(100)-oriented K2NiF4-type C2S surface (I4/mmm), 8.9 Å film; DFT-LDA; electron affinity: 1.32 eV